Simulation summary

Within r²SCAN-D4//ωB97X-D3(BJ), W(NH2)⁻ formation by electron attachment to gas-phase WO(NH2) with loss of a neutral oxygen atom (remark: not checked against measurements) is found to have a thermodynamic threshold (T = 0 K) of 7.18 eV.

Er on Sb's site in orthorhombic Sb2Se3 in Pnma (on the 4c site with 6 Se neighbours at a mean 2.95 Å) was studied in r²SCAN+rVV10, where its Bader charge on Er for defect charge state q = +2 equals 1.88 e, its Bader charge on Er for defect charge state q = 0 equals 1.89 e and its Bader charge on Er for defect charge state q = -2 equals 1.86 e.

SiH3F(ads) → SiH2F(ads) + H(ads) on Si-terminated IrSi(011) (axes b < a < c) was studied in harmonic transition-state theory on RPBE//rev-vdW-DF2 (remark: it probably has a faster way to split; DFT didn't follow the whole path; the saddle is mainly another motion than the bond's breaking; the reactant is unbound in this method, so this means little), where its log10 kf(200 °C) in s⁻¹ equals 11.9, its log10 kf(300 °C) in s⁻¹ equals 11.9 and its log10 kf(400 °C) in s⁻¹ equals 11.9.

the isolated neutral Mo–Lu diatomic system (lowest-energy electronic solution found, interaction potential in units of the bare nucleus–nucleus Coulomb energy) was studied in scalar-relativistic r²SCAN (remark: not checked against measurements), where its screening function Φ(R = 0.35 Å) equals 0.0815, its screening function Φ(R = 0.4 Å) equals 0.0638, its screening function Φ(R = 0.45 Å) equals 0.0503, its screening function Φ(R = 0.5 Å) equals 0.0394, its screening function Φ(R = 0.6 Å) equals 0.0246 and its screening function Φ(R = 0.7 Å) equals 0.0162.

Within transition-state theory on rev-vdW-DF2//r²SCAN+rVV10, the reaction [C2H3O2]* + Mo(cht)(CO)3 → [C2H3O2]Mo(cht)(CO)2* + CO (Mo(cht)(CO)3 = tricarbonyl(cycloheptatriene)molybdenum) at a full inhibitor layer of acetic acid (bound by AcOH → C2H3O2* + ½ H2; 5.6 per nm²) on clean TiN(100) (in-plane cell area 1.78 nm², pressure of the gas 10 Pa) (remark: not checked against measurements; from a constrained structure, not a true saddle; with estimated vibrations) is found to have a log10 of the first-order rate constant for reaction of the adsorbed species, in s⁻¹, at 250 °C of -33.8.

Within r²SCAN ΔSCF on r²SCAN+rVV10 geometries, a C atom (bonded to H and 3 C; one of 3 alike) of intact adsorbed La(iPrCp)3 on α-cristobalite SiO2(101) with 4.9 Q³ silanols/nm² (coverage = 0.61/nm2) (remark: not checked against measurements) is found to have a core-level C 1s binding-energy shift (relative to C bonded to H and 3 C in gaseous La(iPrCp)3) of -0.52 eV, an initial-state part of the C 1s shift (relative to C bonded to H and 3 C in gaseous La(iPrCp)3) of -0.04 eV and a final-state (screening) part of the C 1s shift (relative to C bonded to H and 3 C in gaseous La(iPrCp)3) of -0.48 eV.

Within ωB97M-V//r²SCAN+rVV10, the reaction Si-H* + Ge2H6 → Si-GeH3* + GeH4 on Si(100)-2×1:H, with a single H on every dimer atom (1.18 nm² surface unit cell) (remark: r2SCAN+rVV10 missed its lab check on barriers) is found to have an activation barrier from the adsorbed state of 2.80 eV and an apparent activation energy relative to the separated reactants of 2.30 eV.

Within r²SCAN with semicore states, a Zn atom (bonded to 4 O at 1.94 to 2.02 Å) (the higher in coupling of 2 such) in low-density non-crystalline InGaZnO4 (mass density 5.53 g/cm³) (quenched sample no. 7, free of defects) (remark: such values missed their lab check; a learned potential made the glass) is found to have a C_Q(⁶⁷Zn) of 23.2 MHz.

Within rev-vdW-DF2, O adatom overlayer on Hf/N-terminated HfN(100) (1.03 nm² surface supercell) (remark: not checked against measurements; the surface itself rearranges; the program warned about an electronic state) is found to have a mean formation energy per adsorbate at 3.9 per nm², against O2(g) of -3.75 eV.

NH3 adsorbed on diamond(111), with one H on each top C atom (coverage 1.14 per nm², intact) was studied in CCSD(T)-corrected RPA+rSE//r²SCAN+rVV10 (remark: not checked against measurements), where its Ead (negative values indicate attraction to the surface) equals -0.10 eV.

Within RPBE//rev-vdW-DF2, atomic H adsorbed on Si-terminated CoSi2(111) precovered with 1.3 Co(Cp) per nm² (1.49 nm² surface supercell) (remark: the same calculation in rev-vdW-DF2 missed its lab check on clean surfaces; the clean surface's cell may differ in width) is found to have an adsorption energy relative to that on the clean surface (positive = destabilized) of 0.09 eV.

Within a collision-limit estimate on ωB97M(2)//PBE0-D3(BJ), the gas-phase reaction SnMe3(NMe2) → SnMe2(NMe2) + Me (remark: not checked against measurements) is found to have a common logarithm of an upper bound on the high-pressure-limit rate constant in s⁻¹ at 200 °C of -12.9, a common logarithm of an upper bound on the high-pressure-limit rate constant in s⁻¹ at 300 °C of -7.5 and a common logarithm of an upper bound on the high-pressure-limit rate constant in s⁻¹ at 400 °C of -3.6.

The intrinsic stacking fault on (111) in Pt in Fm-3m (under 2% tensile biaxial strain in the plane) was studied in LDA on r²SCAN geometries (remark: not checked against measurements), where its planar fault energy equals 401 mJ/m².

Within r²SCAN+rVV10, a nonpolar o-phase (Pbcn) Hf0.5Zr0.5O2 (111) film with 5 layers of metal ions and vacuum on both sides (indexing cell: 4.9 × 5.7 × 5.2 Å, cation order: alternating Hf/Zr planes, biaxial strain: +1.5%, adsorbates: none) (remark: not checked against measurements) is found to have an effective co-ordination number of cation layer 1, counting inwards from the face whose vacuum level is higher of 4.8, an effective co-ordination number of cation layer 2, counting inwards from the face whose vacuum level is higher of 5.8, an effective co-ordination number of cation layer 3, counting inwards from the face whose vacuum level is higher of 5.8, an effective co-ordination number of cation layer 4, counting inwards from the face whose vacuum level is higher of 5.8 and an effective co-ordination number of cation layer 5, counting inwards from the face whose vacuum level is higher of 4.8.

Within DD-RSH-CAM, an interstitial Au atom in hexagonal BN is found to have a nearest-neighbour Au–N distance, charge state +1 of 2.13 angstrom, a nearest-neighbour Au–B distance, charge state 0 of 2.13 angstrom and a nearest-neighbour Au–B distance, charge state -1 of 2.06 angstrom.

splitting of Mo(CH3)Cl2* into co-products MoCl2* and CH3* on the (110) face of molybdenum was studied in rev-vdW-DF2 (remark: this method missed its lab check), where its activation energy (Ea) relative to the adsorbed reactant state equals 0.03 eV.